Computed values

| compound | symmetry | case | method | remark | highest phonon wavenumber at q = 0 (without LO–TO splitting) [1/cm] |
|---|---|---|---|---|---|
| LuTaO4 | I41/a | on the lattice of LuVO4 | DFT (PBEsol) | without LO-TO splitting | 828 |